{"formula": "bare Co(0001) versus amorphous SiO2 with 4.1 OH per nm²", "case": "initial uptake of MoCl5 after the inhibitor acetylacetone (enol) (100 Pa; a full layer wherever it stays), precursor at 10 Pa", "xc": "transition-state theory on rev-vdW-DF2//r2SCAN+rVV10 (no better than guessing on published processes)", "remark": "this method missed its lab check on sticking probabilities; first steps on ideal surfaces, not a film's selectivity; one patch of a glass that a learned potential made; the slab has a lower form; this approach missed its lab check on selectivity; uptake on Co(0001) is rough; uptake on SiO2 may be too low", "log10 of the uptake rate on Co(0001) over that on SiO2 (550 °C)": 2.8}